hexagonal lanthana (P-3m1, trigonal), Co-for-La substitution, charge -1, spin 3/2, about C3v symmetry, nucleus: La with 8 O at 2.35 to 3.24 Å, 5.32 Å from the atom with the most spin; PBEsol on HSE06 geometries (remark: hardly checked against measurements for such a metal; the isotropic part lacks core polarization); ¹³⁹La isotropic hyperfine coupling constant: 2.10 MHz; ¹³⁹La dipolar hyperfine term A<sub>dip</sub> (A∥ = A<sub>iso</sub> + 2A_dip): 0.52 MHz